Formula & Space group & Method & Orientationally averaged effective hole mass (harmonic average) [m_0] & Median optical transition energy [eV] \\
\hline
ZnSiO$_3$ (zinc metasilicate) & #63 & DFT (PBEsol) & 1.150 & 11.01 \\